c-silicon, complex formed by a carbon interstitial and substitutional tin, charge -1, spin 1/2, about Cs symmetry, nucleus: Si with 4 Si at 2.33 to 2.36 Å, 3.72 Å from the atom with the most spin, mean of 2 alike | DD-PBE0 on HSE06 geometries (remark: probably depends on the cell's size) | Voronoi spin population of the atom: 0.027 electrons